Calculated properties

Mg5SiP2 [C2] by r2SCAN+rVV10 => formation energy from the elements -0.55 eV/atom
alpha-quartz silica by r2SCAN0 => calculated energy band gap 9.02 eV; vs observed: band gap 9.0 eV (quartz, approximate)
CuInSiSe4 [I-4] by r2SCAN meta-GGA => calculated density 4.91 g/cm^3, formation energy ΔEcp relative to the most competing phases 4 meV per atom, energy of cohesion 3.55 eV/atom
Tl4SnS3 [P21/c] by G0W0 from r2SCAN (with r2SCAN's spin-orbit coupling added) => calculated lowest direct energy gap at the G0W0 level including spin–orbit interaction 1.27 eV, calculated ΔEg (direct minus fundamental, SOC-corrected G0W0) 0.10 eV
Sm4EuNi3C [Pmmm] by r2SCAN meta-GGA (remark: 4f moments left out) => maximum atomic magnetic moment μ_max 6.86 μB, magnetization 0.00 T, unsigned degree of spin polarisation at EF 0.00 %, ferromagnetic stabilization energy relative to the lowest competing magnetic order -14 meV per magnetic atom
YHfRuO6 [P-31c] by GGA-PBEsol => calculated energy band gap 0.51 eV
LaMnF6 [Pnma] by r2SCAN+U => maximum atomic magnetic moment μ_max 3.26 μB, magnetization 0.00 T, ferromagnetic stabilization energy relative to the lowest competing magnetic order -25 meV per magnetic atom
Ca2Y2MnFeZr2O12 (010) surface [Cc] by r2SCAN meta-GGA => valence band maximum below the vacuum level 5.23 eV
Au6AlP3 [P-1] by r2SCAN+rVV10 => calculated density 11.81 g/cm^3, formation energy ΔEcp relative to the most competing phases 163 meV per atom, energy of cohesion 3.76 eV/atom, total density of states (TDOS) at EF 0.24 per eV per atom
MoAl12 [Im-3] by r2SCAN meta-GGA => shear elastic modulus 65.4 GPa, Young's modulus 160 GPa
AuSnF3 [P-1] by r2SCAN+rVV10 => mean atomic volume 15.0 Å3/atom
CaCdSe2 [Pmn21] by r2SCAN meta-GGA => calculated density 4.65 g/cm^3, formation energy ΔEcp relative to the most competing phases 39 meV per atom, energy of cohesion 3.56 eV/atom
CaBi [P6_3/mmc], treated as non-magnetic by r2SCAN meta-GGA => mean atomic volume 34.3 Å3/atom
TaTc2O9 [P-3m1] by r2SCAN meta-GGA => formation energy from the elements -0.67 eV/atom
Co2Rh4Be3Al2 [R-3m] by r2SCAN meta-GGA => formation energy from the elements -0.60 eV/atom
NbGe3 [F222] by r2SCAN meta-GGA => mean atomic volume 16.9 Å3/atom